Simulation summary

CsKBiF6 (P3m1) by HSE06 -> E_form -2.43 eV per atom
Nb2GaLuO8 (Cm, #8) by r2SCAN -> E_form -2.91 eV per atom